Computed values

Ag1 S1 Se2 Sr1 Y1 [Cmcm, orthorhombic] / PET-MAD-S 1.6+D3(BJ) (machine-learned potential) / average volume per atom: 24.1 Å^3/atom
Ru1 V2 [P-3m1, trigonal] / r²SCAN / out-of-plane (c-axis) ρλ product: 10.81 10⁻¹⁶ Ω m²